Simulation summary

compound; space group; case; functional; (2-/3-) charge transition level above the VBM [eV]; (3-/4-) charge transition level above the VBM [eV]
HfO2; Pca21; Sr on Hf's site next to Ti on Hf's site; r²SCAN; 3.71; 4.82